Crystal, Symmetry, Case, Functional, Remark, Result
the aqueous cleavage of the Si-O bond of Si(CH2Cl)(CH3)2-OSiH3 (a cluster model of a silylated oxide or low-k film) by F⁻, -, "3 further explicit waters, etchant at 1 mol/L, associative path", PBE0-D3(BJ)/SMD//B3LYP-D4, this method missed its lab check; the change with temperature is unreliable, log10 of the pseudo-first-order Eyring rate constant per bond in s⁻¹ at 80 °C and 1 mol/L etchant -2.0
"AlN (wurtzite), Ga content 12.5% and La content 12.5% of cation sites", -, "σ = 0, Al₃₆Ga₆La₆N₄₈ SQS (one configuration), homogeneous P reversal, wurtzite → h-BN-like → inverted wurtzite", GGA-PBEsol, the same calculation in r2SCAN+rVV10 missed its lab check; real films switch at far lower fields, "intrinsic coercive field from the maximum slope of the switching path, forward 28.1 MV/cm; intrinsic coercive field from the maximum slope of the switching path, backward 28.1 MV/cm"
gaseous InCl2(OSiH3), -, name: dichloro(siloxo)indium, binary-encounter-Bethe (BEB) theory on G0W0 levels//ωB97X-D3(BJ), not checked against measurements, "σ_ion (total, electron impact, 12 eV) 0.0756 Å²; σ_ion (total, electron impact, 15 eV) 1.99 Å²; σ_ion (total, electron impact, 20 eV) 5.79 Å²; σ_ion (total, electron impact, 30 eV) 10.9 Å²; σ_ion (total, electron impact, 50 eV) 15.1 Å²; σ_ion (total, electron impact, 70 eV) 16.0 Å²"
bare Ag(111), -, "ordered monolayer of the sulfonic acid C4H10O3S (R-SO3H → RSO3* + ½ H2, R = butyl), 3.97 molecules per nm², 2 per cell", optB88-vdW on rev-vdW-DF2 geometries, this kind of calculation missed its lab check; such changes were mostly too negative; noisy by about 0.05 eV, coating-induced work function change 0.07 eV
N added to a regular Si-Si bond near the interface of SiO₂ on Si-strained Si₀.₇₅Ge₀.₂₅(001), -, "within Si₀.₇₅Ge₀.₂₅, 1.6 Å from interface no. 1", r²SCAN, one site in one model; the defect moves or rebonds away from this site; its rebonding leaves an atom further out short of a bond; the same calculation in HSE06 missed its lab check, defect transition level (+1/-1) above E_V of Si₀.₇₅Ge₀.₂₅ 0.44 eV
the reaction Mo((CH3)3CN)2Cl2* → Mo((CH3)3CN)2Cl* + Cl* on Mo(110) precovered with 9.1 NH per nm², -, 1.75 nm² cell, harmonic transition-state theory on optB88-vdW//rev-vdW-DF2, "the same calculation in rev-vdW-DF2 missed its lab check on clean surfaces' barriers; the layer rearranges into a higher form than its reference, and a lower one may exist; the layer has a lower arrangement that the search missed; the barrier may be far too high, as the path may not begin at the reactant's lowest pose; no saddle was found on the path; may be too fast, as any rise to the separated fragments isn't counted", log₁₀ of the forward rate constant k_f (s⁻¹) at 200 °C 10.5; log₁₀ of the forward rate constant k_f (s⁻¹) at 300 °C 11.1; log₁₀ of the forward rate constant k_f (s⁻¹) at 400 °C 11.5
pristine Ru(0001), -, "band of the C-O stretch of CO bonded to Ru (one mode per cell) at the reacting site after the step CoCp(CO)2 → Co(C5H5)(CO)* + CO*, A_cell = 1.0 nm²", r2SCAN+rVV10, not checked against measurements; the product may have lower forms, out-of-plane IR intensity per cell 120 km/mol
"hydroxylated wurtzite ZnO(10-10), with 3.0 terminal OH, 3.0 bridging OH and 3.0 H2O per nm²", -, "reaction O-H* + Si2Cl6 → O-Si(SiCl3)Cl2* + HCl (first ligand exchange; SiCl3 = trichlorosilyl), 1.34 nm² cell", RPBE//r2SCAN+rVV10, not checked against measurements, "E(separated products) − E(separated reactants) 0.12 eV; reaction energy to the adsorbed product state, referenced to the separated reactants, before desorption 0.37 eV; E_des of the gaseous product -0.25 eV"
hydroxylated monoclinic ZrO₂(1̄11) surface (4.5 bridging OH/nm²), -, "surface Zr atom (bonded to 6 O, and to Cl of the adsorbate; 1.2 Å below the adsorbate-free surface's top heavy atom) beside the adsorbed product of the step O-H* + TaCl5 → O-TaCl4* + HCl, 0.75 nm⁻² coverage", PBEsol ΔSCF on r2SCAN+rVV10 geometries, "its lab check passed, but had no case like this; its calibration, in a metal, may not carry over; the product may have lower forms; less sure for a transition metal in a compound", "Zr 3d5/2 BE (vs. E_vac of the adsorbate-free surface, one-point calibration to experiment) 186.05 eV"
4H-SiC, -, "substitutional calcium impurity at the carbon site, 4H crystal, +2 charged defect, Ca relaxes away from the C h-site", HSE06 (partly with r2SCAN force constants) + T-matrix, "not checked against measurements; the defect's scattering is probably a little low; a charged defect's resonance can depend on the cell's size; rough, as its electronic state depends on the k-points", "lowest resonant phonon-scattering frequency, sharp or broad, from the scattering phase shifts 3.9 THz"
clean GaP(001) with the (2×4) mixed-dimer reconstruction, -, "reaction Ga(C2H5)3(g) → Ga(C2H5)2* + C2H5* (dissociative adsorption; Ga(C2H5)2 goes to the P atom and C2H5 to the Ga atom) at the two atoms of one dimer (bare Ga and bare P), lateral cell area of 2.36 nm²", RPBE//r2SCAN+rVV10, not checked against measurements, "E_ads of the unreacted molecule (negative = bound) 0.03 eV; energy of reaction, from isolated reactants to product -0.68 eV"
gaseous SiCl2(AsH3), -, name: (arsine)dichlorosilicon, G0W0@ωB97X-D3(BJ)//ωB97X-D3(BJ), -, "E_B of occupied level 7 (numbered from the HOMO, degenerate levels grouped) 13.2 eV; E_B of occupied level 8 (numbered from the HOMO, degenerate levels grouped) 14.6 eV; E_B of occupied level 9 (numbered from the HOMO, degenerate levels grouped) 16.4 eV"
monoclinic Ga₂O₃, -, "substitutional bismuth impurity at the gallium site, Ga site with O coordination number 6 and average bond distance 2.00 Å, supercell moment 1 μB for charge +1, 0 μB for charge 0", HISS, such values missed their lab check, "PL FWHM (0 K, electron capture, initial charge +1) 0.60 eV"
a-Al₂O₃ with OH coverage of 7.2 nm⁻², -, "O atom (in H2O; bonded to 2 H, and to Al of the surface; donating 2 H bonds to O) of reacted OH (turned into H2O (with H from the slab, on Al)), 0.90 nm⁻² coverage", HSE06 ΔSCF on r2SCAN+rVV10 geometries, "its lab check passed, but had no case like this; one small patch, and a learned potential made the glass; the surface is metastable, as it has a lower form; other products may be lower", "O 1s BE (vs. E_vac of the adsorbate-free surface, one-point calibration to experiment) 538.00 eV; O 1s CLS relative to the substrate component 2.01 eV"
Si-N bond breaking by aqueous N(CH₃)₄⁺/OH⁻ etchant in the Si nitride model cluster Si(NH₂)₂F-N(SiH₃)₂, -, "3 additional explicit water molecules, 1 M preassociated etchant, associative pathway", ωB97M-V/C-PCM//B3LYP-D4, this method missed its lab check; ωB97M-V's Si-N barriers are far below those from measured etch rates, "overall free-energy barrier ΔG‡ (25 °C, largest climb from the reactants or any earlier minimum) 57.9 kJ mol⁻¹; log10 of the Eyring rate constant per bond (s⁻¹) at 25 °C and 1 M preassociated etchant 2.6"
hydroxylated m-HfO₂(001) (7.6 bridging OH nm⁻²) after exchange of 1.9 OH nm⁻² for Br, -, A = 1.05 nm² per surface cell, r2SCAN+rVV10, -, "average Bader charge on surface Hf atoms with 1 added Br, after surface modification 2.65 e; final mean length of surviving Hf–O back bonds at surface Hf coordinated by 1 added Br 2.098 Å"
amorphous In-Ga mixed oxide with a molar In-to-Ga ratio of 2:1, -, "In atom (bonded to 6 O; 2.63 Å from the defect) at interstitial H (charge -1; as a hydroxyl; nearest metals In at 2.6 Å, In at 2.6 Å, In at 2.8 Å, In at 2.9 Å and In at 3.3 Å)", r²SCAN, "such values missed their lab check, which had only other elements; a learned potential made the glass; metals trap two of the electrons, and in HSE06 such forms are almost never as stable as charge +1", C_Q (e²qQ/h) of ¹¹⁵In 235 MHz; electric field gradient asymmetry parameter 0.89
clean tungsten (110) surface, -, "ordered monolayer of the thiol C18H38S (R-SH → RS* + ½ H2, R = octadecyl), packing density 4.72 molecules/nm², 1 per supercell", rev-vdW-DF2, this kind of calculation missed its lab check; such changes were mostly too negative, coating-induced work function change -2.16 eV
zinc-blende ZnS, F-43m, C on S's site, DD-RSH-CAM, -, transition level ε(+3/+4) measured from the VBM 0.36 eV; transition level ε(+3/+4) measured down from the CBM 3.74 eV; transition level ε(+2/+3) measured from the VBM 0.72 eV; transition level ε(+2/+3) measured down from the CBM 3.37 eV; transition level ε(-2/-1) measured from the VBM 2.54 eV; transition level ε(-2/-1) measured down from the CBM 1.56 eV
"GaN in the flat-layer P6_3/mmc-type hexagonal structure (planarity imposed), with Mg on 25% and Ge on 25% of cation sites", -, "relaxed lattice parameters and positions (zero stress), one Ga₂₄Mg₁₂Ge₁₂N₄₈ SQS, no configurational averaging", HSE06 on r2SCAN+rVV10 geometries, not checked against measurements, "valence band offset relative to the wurtzite phase (anion-aligned) 0.33 eV; LUMO level relative to the wurtzite phase's LUMO, aligned at the anions -0.17 eV"
GaAs, -, "complex formed by a substitutional oxygen impurity at the arsenic site and a gallium-site vacancy, spin state with total moment 1 μB for defect charge -1 and 0 μB for defect charge -2", DD-r2SCAN, -, ΔQ (-1/-2) 3.13 amu^½ Å; largest shift in atomic position between the relaxed -1 and -2 charge states 0.21 Å
gas-phase reaction TaH₃Cl₂ + H₂ → TaH₄Cl + HCl, -, -, collision-limit rate theory on ωB97M-V//ωB97X-D3(BJ), "this method missed its lab check on rates; no saddle was found, and the real rate may be far lower", "log10 rate constant (upper bound, cm3 molecule-1 s-1, 100 °C, high-P limit) -34.5; log10 rate constant (upper bound, cm3 molecule-1 s-1, 200 °C, high-P limit) -28.8; log10 rate constant (upper bound, cm3 molecule-1 s-1, 300 °C, high-P limit) -25.1; log10 rate constant (upper bound, cm3 molecule-1 s-1, 400 °C, high-P limit) -22.5"
Zn-decorated Σ9 (114)[11̄0] symmetric tilt grain boundary in fcc Cu, -, "substituted for Cu, areal solute concentration 0.92 atoms/nm²", r2SCAN + Landauer transport, this method missed its lab check on pure metals' clean boundaries; a lower structure may exist; may not be converged, segregation-induced change in GB specific resistance 0 fΩ m²; area-specific resistance 0.117 fΩ m²; average electron reflection coefficient 11.7 %; Landauer G/A 0.9997 ×10¹⁵ S/m²
"VOCl₃ + SiHCl₃ → VO(SiCl₃)Cl₂ + HCl (silylation, gas phase)", -, -, transition-state theory with Eckart tunneling on PW6B95-D3(BJ)//ωB97X-D3(BJ), not checked against measurements, log₁₀ of the rate coefficient in cm³ molecule⁻¹ s⁻¹ at 100 °C in the high-pressure limit -37.8; log₁₀ of the rate coefficient in cm³ molecule⁻¹ s⁻¹ at 200 °C in the high-pressure limit -32.9; log₁₀ of the rate coefficient in cm³ molecule⁻¹ s⁻¹ at 300 °C in the high-pressure limit -29.6; log₁₀ of the rate coefficient in cm³ molecule⁻¹ s⁻¹ at 400 °C in the high-pressure limit -27.3
O vacancy near the interface of SiO₂ on polar 4H-SiC surfaces, -, "3.1 Å into the amorphous SiO2 from interface 1, the Si face, (0001), of 4H-SiC against SiO2, total charge 0, reaction: Si-Si + NH3 → Si-NH2 + H-Si", r2SCAN+rVV10, one path at one site in one model; the bonds that change differ from those named; an end point may not be fully relaxed; the reactants have a lower arrangement; not checked against measurements, E_TS − E_IS 1.09 eV
amorphous InGaZnO_x (In/Ga/Zn molar ratio 2/1/3), -, "O atom (bonded to 1 In, 1 Ga and 1 Zn; 3.05 Å from the defect) at an O vacancy holding one H (charge +1; as H on metal; the missing O was bonded to 2 In, 1 Ga and 1 Zn; nearest metals Ga at 1.7 Å, In at 2.2 Å, In at 2.5 Å, Zn at 2.5 Å and Ga at 3.2 Å)", LAK on r2SCAN geometries, such values missed their lab check; a learned potential made the glass, oxygen-17 quadrupolar coupling C_Q 3.82 MHz
Mo((CH3)3CN)2(N(CH3)2) adsorbed on Si-terminated Mo5Si3(110), -, -, RPBE//rev-vdW-DF2, the same calculation in rev-vdW-DF2 missed its lab check, "formation energy relative to Mo(s), CH₄(g), NH₃(g) and H₂(g) 10.96 eV"
first transition state in the aqueous cleavage of the Sc-N bond of Sc(OH)F(H2O)-NHSc(OH)2(H2O) (a cluster model of ScN) by H2O2 (keeping its O-O bond), -, "3 further explicit waters, etchant at 1 mol/L, a path on which the metal first binds the new group; at this point: Sc-O forms and H transfer", B3LYP-D4/C-PCM, -, r(Sc–N_leaving) 2.162 Å; imaginary frequency magnitude 110 cm⁻¹; length of the partially formed Sc-O bond 2.712 Å; angle between the forming bond and the leaving-group bond 73 °
amorphous InGaZnO₄, -, "In atom (bonded to 6 O and 1 H; to 6 O without the defect; 2.08 Å from the defect) at an O vacancy with one H 4.2 Å away (charge -1; as H on metal; the missing O was bonded to 2 In, 1 Ga and 1 Zn; the metals nearest to the vacant site are In at 1.6 Å, In at 2.0 Å, Zn at 2.2 Å, Ga at 3.3 Å and Ga at 3.4 Å)", HSE06 on r2SCAN geometries, "such values missed their lab check, which had only other elements; a learned potential made the glass; metals trap two of the electrons, and in HSE06 such forms are almost never as stable as charge +1", C_Q (e²qQ/h) of ¹¹⁵In -152 MHz
fluorinated anatase TiO₂ (101) with 5.2 terminal F per nm² plus 5.2 bridging F per nm², -, "C atom (bonded to 3 H and C) of intact adsorbed EtOH, 0.86 nm⁻² coverage", PBEsol ΔSCF on r2SCAN+rVV10 geometries, not checked against measurements, ΔBE C 1s (ref. C bonded to 3 H and C in gas-phase EtOH) 0.38 eV
amorphous InGaZnO_x (In/Ga/Zn molar ratio 2/3/1), -, "mean spectrum of 8 random O atoms, pristine, quenched model 2, 1 eV broadening, energies calibrated against the measured ZnO peak", r2SCAN with a full core hole, such values missed their lab check; a learned potential made the glass, oxygen K-edge photoabsorption onset (defined by σ reaching 0.25 Mb) 532.06 eV; centre of gravity of the oxygen K-edge X-ray absorption spectrum over 528–548 eV 538.53 eV; O K-edge NEXAFS peak position (1st of 2) 534.1 eV; photon energy of O K-edge absorption peak 2 of 2 537.6 eV
amorphous InGaZnO_x (In/Ga/Zn molar ratio 10/1/1), -, "In atom (bonded to 5 O; 3.19 Å from the defect) at an O vacancy holding one H (charge +1; as H on metal; the missing O was bonded to 2 In and 1 Ga; nearest metals In at 1.8 Å, In at 2.2 Å, Ga at 2.8 Å, In at 3.2 Å and In at 3.6 Å)", HSE06 on r2SCAN geometries, "such values missed their lab check, which had only other elements; a learned potential made the glass", C_Q (e²qQ/h) of ¹¹⁵In -310 MHz